## Ru [Fm-3m, no. 225], constant hydrostatic P = 4 GPa, tension ∥ [111], other σij relaxed, σ and ε referenced to the state under P alone
r2SCAN results
remark: past the first instability in r2SCAN
true tensile stress at 20% strain: 55.4 GPa
true tensile stress at 22.5% strain: 54.6 GPa
true tensile stress at 25% strain: 53.0 GPa

## RuSi [Pm-3m], in uniaxial strain normal to (110), lateral lattice held
RPBE results
remark: past the first instability in r2SCAN
true tensile stress at 27% strain: 31.6 GPa

## Mo3Si [Pm-3n, no. 223], Cr3Si structure, under uniaxial tensile stress along [111]
PBEsol results
true tensile stress at 1% strain: 2.99 GPa
true tensile stress at 2.5% strain: 7.22 GPa
true tensile stress at 5% strain: 13.7 GPa
true tensile stress at 7.5% strain: 19.3 GPa
true tensile stress at 10% strain: 23.9 GPa
true tensile stress at 12.5% strain: 27.5 GPa

## PtSi [Pnma, no. 62], structure type MnP, lattice parameters b < a < c, [001] tensile test under uniaxial stress conditions
r2SCAN results
remark: in r2SCAN the structure is unstable, or nearly so, even before it's strained
true tensile stress at 1% strain: 2.07 GPa
true tensile stress at 2.5% strain: 5.03 GPa
true tensile stress at 5% strain: 9.51 GPa
true tensile stress at 7.5% strain: 13.2 GPa
true tensile stress at 10% strain: 15.6 GPa
true tensile stress at 11.2% strain: 16.1 GPa

## SiO2 [P41212, no. 92], α-cristobalite structure, tension along [001] under uniaxial stress
r2SCAN results
remark: past the first instability in r2SCAN
true tensile stress at 16.2% strain: 8.94 GPa
true tensile stress at 17.5% strain: 10.4 GPa
true tensile stress at 20% strain: 13.5 GPa
true tensile stress at 22.5% strain: 16.8 GPa
true tensile stress at 25% strain: 20.5 GPa
true tensile stress at 27.5% strain: 24.2 GPa

## ZrN [Fm-3m, no. 225], constant hydrostatic P = 8 GPa, tension ∥ [100], other σij relaxed, σ and ε referenced to the state under P alone
PBEsol results
true tensile stress at 1% strain: 5.74 GPa
true tensile stress at 2.5% strain: 13.3 GPa
true tensile stress at 5% strain: 23.6 GPa
true tensile stress at 7.5% strain: 31.0 GPa

## Ni [Fm-3m, no. 225], under uniaxial tension along [100], all other stress components relaxed
RPBE results
remark: past the first instability in PBEsol
true tensile stress at 15% strain: 22.4 GPa
true tensile stress at 17.5% strain: 24.8 GPa
true tensile stress at 20% strain: 26.9 GPa
true tensile stress at 22.5% strain: 28.6 GPa
true tensile stress at 25% strain: 30.0 GPa
true tensile stress at 27.5% strain: 31.1 GPa

## InP [F-43m, no. 216], periodically ordered alloy containing 1 Sn_In per 8 In lattice sites, neutral In7SnP8 supercell, space group F-43m, uniaxial tension along [111], all other stress components relaxed
PBEsol results
true tensile stress at 1% strain: 0.62 GPa
true tensile stress at 2.5% strain: 1.78 GPa
true tensile stress at 5% strain: 3.87 GPa
true tensile stress at 7.5% strain: 5.95 GPa
true tensile stress at 10% strain: 7.90 GPa
true tensile stress at 12.5% strain: 9.55 GPa

## TaC [Fm-3m, no. 225], under uniaxial tension along [111], all other stress components relaxed
PBEsol results
remark: past the first instability in r2SCAN
true tensile stress at 12.5% strain: 51.3 GPa
true tensile stress at 15% strain: 59.3 GPa
true tensile stress at 17.5% strain: 66.2 GPa
true tensile stress at 20% strain: 72.3 GPa
true tensile stress at 22.5% strain: 77.5 GPa
true tensile stress at 25% strain: 81.4 GPa

## CoAl [Pm-3m, no. 221], constant hydrostatic P = 8 GPa, tension ∥ [111], other σij relaxed, σ and ε referenced to the state under P alone
RPBE results
true tensile stress at 15% strain: 28.4 GPa
true tensile stress at 17.5% strain: 29.7 GPa
true tensile stress at 20% strain: 30.5 GPa
true tensile stress at 22.5% strain: 31.0 GPa
true tensile stress at 25% strain: 31.3 GPa
true tensile stress at 27.5% strain: 31.2 GPa

## GaSb [F-43m, no. 216], under uniaxial tension along [210], all other stress components relaxed
RPBE results
true tensile stress at 30% strain: 7.39 GPa

## Hf [P63/mmc, no. 194], under uniaxial tension along [10-10], all other stress components relaxed
PBEsol results
remark: past the first instability in r2SCAN
true tensile stress at 22.5% strain: 12.8 GPa
true tensile stress at 25% strain: 12.6 GPa
true tensile stress at 27.5% strain: 12.0 GPa